Simulation summary

r²SCAN+rVV10 gives the band of the symmetric C-H stretch of CH3 bonded to Ga (one mode per cell) at the reacting site after the step GaMe3 → GaMe2* + Me* on clean Mo(110) (cell area 1.1 nm²) (remark: such values missed their lab check in r2SCAN+rVV10; the product may have lower forms) a harmonic wavenumber of 3012 cm^-1, a ν_anh (Morse estimate) of 2883 cm^-1 and a harmonic wavenumber with deuterium substituted for hydrogen of 2157 cm^-1. r²SCAN+rVV10 gives the band of the rock of SiH3 bonded to Si (mixed with the rock of SiH3 bonded to Ge; 2 modes per cell) at the reacting site after the step Si2H6(g) → SiH3* + SiH3* (at two bonded surface atoms (bare Si and bare Ge)) on H/Si(110) (H-capped everywhere but the reacting site) (cell area 1.3 nm²) (remark: the product may have lower forms) a harmonic vibrational frequency (intensity-weighted average) of 530 cm^-1. r²SCAN+rVV10 predicts that the band of the symmetric Ir-N stretch of N bonded to two C and two Ir (mixed with the skeletal bend at Si bonded to three C and Ir; one mode per cell) at the reacting site before the step SiMe3* → SiMe2* + Me* (earlier: SiMe3(NMe2) dissociates at its bond to NMe2) on clean Ir(111) (cell area 1.0 nm²) (remark: such values missed their lab check in r2SCAN+rVV10) has a harmonic wavenumber of 316 cm^-1 and a harmonic wavenumber with deuterium substituted for hydrogen of 287 cm^-1. RPBE at r²SCAN's lattice predicts that an interstitial H atom neighboring N-site C (H_i–C_N) in wurtzite AlN (charge +4, C1 symmetry, local vibrational mode: the highest of 4, mainly a stretch of C-H) (remark: the structure may be metastable in r2SCAN) has a harmonic wavenumber of 3115 cm^-1. GGA-PBEsol predicts that the band of the bend of CH bonded to two C and Hf (mixed with the C-C stretch of CH bonded to two C and Hf; umbrella of CH3 bonded to N; the highest in wavenumber of 6 such; 3 modes per cell) at the reacting site before the step O-Hf(C5H5)(NMe2)(OH)* + H2O → O-Hf(C5H5)(OH)2* + HNMe2 (earlier: HfCp(NMe2)3 binds at O-H and loses NMe2 as HNMe2, then H2O replaces the grafted group's NMe2 with OH, releasing HNMe2) on α-cristobalite SiO2(101) with 4.9 single silanols per nm² (1.6 nm² cell) (remark: such values missed their lab check in r2SCAN+rVV10) has a harmonic vibrational frequency (intensity-weighted average) of 1419 cm^-1. r²SCAN+rVV10 gives the band of the symmetric N-H stretch of NH2 bonded to Si (one mode per cell) at the reacting site after the step Ru(chd)(CO)3 → Ru(chd)(CO)2* + CO (chd = 1,3-cyclohexadiene) on β-Si3N4(0001) with 6.0 NH2/nm² and 6.0 NH/nm² (cell area 1.5 nm²) (remark: such values missed their lab check in r2SCAN+rVV10; the product may have lower forms) a harmonic wavenumber of 3480 cm^-1, a ν_anh (Morse estimate) of 3321 cm^-1 and a harmonic wavenumber with deuterium substituted for hydrogen of 2517 cm^-1. RPBE at r²SCAN's lattice predicts that N-site F neighboring Ga-site Be (F_N–Be_Ga) in wurtzite GaN in P63mc, No. 186 (charge -1, C1 but nearly Cs symmetry, local vibrational mode: the 2nd highest of 4, in a phonon gap) (remark: its lab check passed, but had no case like this) has a harmonic wavenumber of 468 cm^-1. PBEsol at r²SCAN's lattice predicts that O-site N neighboring In-site Al (N_O–Al_In) in bixbyite In2O3 (charge +2, C1 symmetry, local vibrational mode: the 3rd highest of 3 found about its light atoms, in a phonon gap) (remark: its lab check passed, but had no case like this) has a harmonic wavenumber of 269 cm^-1. GGA-PBEsol predicts that the band of the antisymmetric C-H stretch of CH2 bonded to O and Ru (one mode per cell) at the reacting site after the step OMe* → H2C=O* + H* (earlier: OMe is adsorbed alone) on clean Ru(0001) (cell area 1.0 nm²) (remark: such values missed their lab check in r2SCAN+rVV10; the product may have lower forms) has a harmonic wavenumber of 2973 cm^-1. PBEsol at r²SCAN's lattice gives Si on Hf's site next to a vacancy of Hf in monoclinic HfO2 in P21/c (charge -3, C1 symmetry, local vibrational mode: the highest of 3, mainly a stretch of O-Si) (remark: its lab check passed, but had no case like this) a harmonic wavenumber of 1071 cm^-1. r²SCAN+rVV10 gives the band of the Si-O stretch of O bonded to Ga and Si (mixed with the Ga-O stretch of O bonded to Ga and Si; 2 modes per cell) at the reacting site after the step O-H* + O-SiMe2(NMe2)* → (O)2SiMe2* + HNMe2 (earlier: SiMe2(NMe2)2 binds at O-H and loses NMe2 as HNMe2) on amorphous InGaZnO4 surface with 6.9 OH groups per nm² (cell area 1.2 nm²) (remark: such values missed their lab check in r2SCAN+rVV10; one small patch, and a learned potential made the glass; the product may have lower forms) a harmonic vibrational frequency (intensity-weighted average) of 955 cm^-1 and a harmonic wavenumber with deuterium substituted for hydrogen of 950 cm^-1. HSE gives an interstitial H atom neighboring an As substitutional (H_i–As_Ge) in Ge-I (at the measured lattice, charge 0, C3v symmetry, local vibrational mode: the highest of 2, mainly a stretch of Ge-H) (remark: the cell may be too small) an ω_harm (64-site cell, 1 k-point) of 1759 cm^-1. r²SCAN gives Si on Hf's site next to a vacancy of Hf in HfZrO4 in Pc (polar orthorhombic phase, Hf and Zr in alternate (001) planes, charge -4, C1 symmetry, local vibrational mode: the 2nd highest of 3, mainly a stretch of O-Si) (remark: its lab check passed, but had no case like this) a harmonic wavenumber of 872 cm^-1, a harmonic wavenumber for ²⁸Si → ³⁰Si isotopic substitution at the Si atom of the defect of 864 cm^-1 and a ¹⁸O-labelled mode wavenumber in the harmonic approximation (label replacing one ¹⁶O at 1.65 Å from the Si of the defect) of 850 cm^-1. r²SCAN gives S-site C neighboring S-site C (C_S–C_S) in molybdenite (MoS2) in P63/mmc, No. 194 (2H polytype, at the measured lattice, charge 0, D3h symmetry, local vibrational mode: the 2nd highest of 5, shared by the defect's C and C, 2-fold degenerate) a harmonic wavenumber of 702 cm^-1, a harmonic vibrational wavenumber (fewer displacements, as in the comparison of functionals) of 704 cm^-1 and a harmonic frequency with both ¹²C atoms of the defect replaced by ¹³C of 677 cm^-1. PBEsol at r²SCAN's lattice gives Mg on Si's site next to S on C's site in 4H-SiC in P63mc (4H polytype, charge 0, C3v symmetry, local vibrational mode: the highest of 3, mostly of atoms other than the defect's Mg, 2-fold degenerate) (remark: may lie within the host's longitudinal optical band) a harmonic wavenumber of 964 cm^-1. rev-vdW-DF2 predicts that the band of the Ru-C stretch of C bonded to three C and Ru (mixed with the antisymmetric Ru-C stretch of CH bonded to two C and Ru; one mode per cell) at the reacting site after the step O-H* + Ru(EtCp)2 → O-Ru(EtCp)* + EtCpH on hydroxylated α-Al2O3(0001), with 15.3 bridging OH per nm² (1.4 nm² cell) (remark: such values missed their lab check in r2SCAN+rVV10; the product may have lower forms) has a harmonic wavenumber of 438 cm^-1.